Calculated properties

r2SCAN+rVV10 predicts that the band of the Hf-O stretch of OH bonded to Hf (mixed with the bend of OH bonded to Hf; the 2nd highest in wavenumber of 3 such; one mode per cell) at the reacting site before the step Hf-O-H* + TiCl4 → Hf-O-TiCl3* + HCl (earlier: HfCl4 binds at O-H and loses Cl as HCl, then H2O replaces the grafted group's Cl with OH, releasing HCl (three times)) on SiO$_{2}$(101) (α-cristobalite, 4.9 single silanols/nm²) (in-plane cell area of 1.6 nm²) has a mean length of the stretching bonds of 1.987 Å and a Cartesian force constant between the bond's two atoms (along the bond) of 17.2 eV/Å².
TASK predicts that Si at the C site near the SiO$_{2}$/polar 4H-SiC interfaces, model no. 3 (depth 3.0 Å in 4H-SiC from interface 2, C-face (000-1) 4H-SiC/SiO$_{2}$, 4-fold Si-coordinated site) (remark: one site in one model; one charge is only metastable; the same calculation in HSE06 missed its lab check) has a transition level above valence band of 4H-SiC (+2/+1) of -0.38 eV and a transition level above valence band of 4H-SiC (0/-1) of 3.01 eV.